DFT results

At the DFT (r2SCAN) level, rhombohedral Cs2Pb2S3 in R-3m, rhombohedral shows a net moment of 0.00 μB per atom.
According to DFT (r2SCAN), trigonal Bi2Fe2Mo2O13 in P312, trigonal (remark: the magnetic order is undecided) has a largest atomic moment of 3.79 μB, a magnetisation of 0.08 T and a lead of parallel spins over the best other order of -54.3 meV per magnetic atom.
According to r²SCAN+rVV10, tetragonal RbRaZn2Sb4 in P4mm, tetragonal has an energy of formation of -0.49 eV per atom.
At the DFT (r2SCAN) level, orthorhombic MgGeF6 in Pna21, orthorhombic shows a computed least direct gap of 6.95 eV.
According to r²SCAN+U, orthorhombic CdMnOF2 in Cmcm, orthorhombic has a net moment of 0.00 μB per atom.
According to r²SCAN+rVV10, CsCuI2 in C2/c has a volume of 38.5 Å³ per atom.
At the DFT (PBEsol) level, rhombohedral AgPdO3 in R-3, rhombohedral shows an energy of formation of -0.26 eV per atom.
At the hybrid DFT (HSE06) level, tetragonal CsCa4Bi3 in P4/mmm, tetragonal shows a computed least direct gap of 0.93 eV.